First-principles data

- tetragonal rutile SnO2, Hg substitutional on Sn (HgSn), charge -1, spin 1/2, about C2h symmetry, nucleus: Sn with 6 O at 2.05 to 2.07 Å, 6.73 Å from the atom with the most spin, mean of 2 alike: HSE06 (remark: the isotropic part lacks core polarization) isotropic ¹¹⁹Sn hyperfine coupling a -13.3 MHz, axial ¹¹⁹Sn hyperfine coupling b (A∥ = a + 2b) -2.51 MHz